First-principles data

When an extra C atom in amorphous Ta36Si14N50 (mean over cells, without zero-point energy) is calculated with RPBE on rescaled r2SCAN geometries (remark: not checked against measurements; the glass itself settled at a site, which makes this unsure; for H in metallic glasses such barriers are mostly above the measured ones; a learned potential made the glass), the activation energy of diffusion is 2.63 eV.
When one nitrogen atom introduced into the amorphous TiSi structure (in one cell, at the highest saddle of the easiest endless path, with nearby atoms Ti 1.93, Si 1.95, Si 2.01, Ti 2.02, Ti 2.04 Å away, without zero-point energy) is calculated with RPBE on rescaled r2SCAN geometries (remark: not checked against measurements; a site's energy may be too low, if the glass itself settled; for H in metallic glasses such barriers are mostly above the measured ones; a learned potential made the glass), the activation energy of diffusion is 1.85 eV.
When one fluorine atom introduced into the amorphous Ta₄N₅ structure (mean over cells, without zero-point energy) is calculated with r²SCAN (remark: not checked against measurements; a most stable site has a host atom moved to another place, and a lower one may have been missed; an unconverged hop may be higher; for H in metallic glasses such barriers are mostly above the measured ones; a learned potential made the glass), the activation energy of diffusion is 3.09 eV.
We ran RPBE on rescaled r2SCAN geometries on an extra Cl atom in amorphous Ta4N5 (in one cell, at the highest saddle of the easiest endless path, with nearby atoms Ta 2.36, N 2.38, N 2.43, N 2.52, N 2.52, Ta 2.58, Ta 2.63, Ta 2.99 Å away, without zero-point energy) (remark: not checked against measurements; a most stable site has a host atom moved to another place, and a lower one may have been missed; for H in metallic glasses such barriers are mostly above the measured ones; a learned potential made the glass) and found that its activation energy of diffusion is 3.53 eV.
When one chlorine atom introduced into the amorphous Ta₂N structure (in one cell, at the highest saddle of the easiest endless path, with nearby atoms Ta 2.34, Ta 2.38, Ta 2.46, Ta 2.48, Ta 2.57, N 2.68, Ta 2.77, Ta 2.89 Å away, without zero-point energy) is calculated with RPBE on rescaled r2SCAN geometries (remark: not checked against measurements; a most stable site has a host atom moved to another place, and a lower one may have been missed; for H in metallic glasses such barriers are mostly above the measured ones; a learned potential made the glass), the activation energy of diffusion is 3.48 eV.
We ran PBEsol on rescaled r2SCAN geometries on one oxygen atom introduced into the amorphous MoN structure (in one cell, at the highest saddle of the easiest endless path, with nearby atoms Mo 1.99, Mo 2.11, Mo 2.12, Mo 2.17 Å away, without zero-point energy) (remark: not checked against measurements; a most stable site has a host atom moved to another place, and a lower one may have been missed; an unconverged hop may be higher; for H in metallic glasses such barriers are mostly above the measured ones; a learned potential made the glass) and found that its activation energy of diffusion is 2.42 eV.
We ran r²SCAN on one fluorine atom introduced into the amorphous MoN structure (in one cell, at the highest saddle of the easiest endless path, with nearby atoms Mo 2.06, Mo 2.07, Mo 2.14, N 2.21, N 2.23, N 2.33, Mo 2.51 Å away, without zero-point energy) (remark: not checked against measurements; a most stable site has a host atom moved to another place, and a lower one may have been missed; for H in metallic glasses such barriers are mostly above the measured ones; a learned potential made the glass) and found that its activation energy of diffusion is 3.06 eV.
We ran r²SCAN on one fluorine atom introduced into the amorphous Ta₂N structure (mean over cells, without zero-point energy) (remark: not checked against measurements; a cell of the glass isn't fully settled; a most stable site has a host atom moved to another place, and a lower one may have been missed; for H in metallic glasses such barriers are mostly above the measured ones; a learned potential made the glass) and found that its activation energy of diffusion is 2.81 eV.